Computed values

[r2SCAN meta-GGA] BaSr3Mg8 [R3m]: wavelength (dip in reflectance) = 460 nm, reflectance (dip in reflectance) = 48 %
[r2SCAN meta-GGA] tetragonal Ir5InGa4 [P4/mmm, no. 123]: wavelength (dip in reflectance) = 450 nm, reflectance (dip in reflectance) = 41 %
[HSE06 hybrid DFT] monoclinic yttria: calculated band gap = 5.61 eV [experimental value: Y2O3 (Ia-3): band gap 5.5 eV]
[r2SCAN+rVV10] tetragonal RbK2CdBr5 [I4/mcm, no. 140]: electrons per atom (filled shells, Rb 4p) = 6.0, band centre from the valence band top (filled shells, Rb 4p) = -9.69 eV, electrons per atom (filled shells, K 3p) = 6.0, band centre from the valence band top (filled shells, K 3p) = -12.46 eV, electrons per atom (filled shells, Cd 4d) = 10, band centre from the valence band top (filled shells, Cd 4d) = -7.74 eV